Computed values

With optB88-vdW, we obtain for vacancy-ordered double perovskite Cs2I6Ti a calculated smallest direct gap of 0.849 eV. With LDA (VWN), we obtain for Ta8SeS3 in I4mm a calculated band gap of 0.00 eV.